At the r²SCAN level, Mn2Fe3Ni3 (P4/mmm) shows a volume of 12.0 Å³/atom.
At the r2SCAN+rVV10 level, bismuth antimonide (BiSb) (Imm2) shows a volume of 33.0 Å³/atom.
According to HSE06, on the structure from r2SCAN+U, gamma-copper pyrovanadate has an electronic permittivity of 4.41.
According to r2SCAN+rVV10, PtSiS (Pca21) has a density of 8.72 g/cm³, an energy above competing phases of -85 meV/atom and a cohesive energy of 5.51 eV/atom.